lanthanum manganese silicide LaMnSi (space group P4/nmm, tetragonal), (100) slab, slab thickness = 8.0 Å by PBEsol → density of states within about 0.2 eV of the Fermi level 0.969 states/eV per atom, spin polarisation near the Fermi level 4.54 %, largest spin moment on one atom 1.289 μB
TaPd5Al4 (space group P4/mmm) by PET-OMat-S (machine-learned potential) (remark: without LO-TO splitting) → highest zone-center phonon 293 cm⁻¹
In-Sn compound In4Sn5 (space group I4/mmm, tetragonal), Ga_Sn center (next to 8 In and 4 Sn), sublattice concentration 1/15 by PBEsol (remark: doubtful) → substitution energy 0.2 eV
monoclinic sodium hexafluoroaluminate, V_Na (q = 0) center (8-fold site), 40-atom simulation cell by DD-r2SCANH → calculated widest gap near the Fermi level 9.659 eV, calculated gap between filled and empty levels 3.463 eV, net spin moment of the cell 1 μB, largest spin moment on one atom 0.836 μB